According to LAK, AgSn (P6₃/mmc) has a cell volume per atom of 25.9 Å^3/atom.
According to r2SCAN, CoPt2PdSi4 (Pm) has a cell volume per atom of 14.1 Å^3/atom.
At the PET-MAD-S 1.6 (machine-learned potential) level, CsLaMoO₅ (P4/nmm) shows a cell volume per atom of 18.9 Å^3/atom.
According to PBE, La3Ni2Ge3 (Cmcm) has a cell volume per atom of 22.1 Å^3/atom.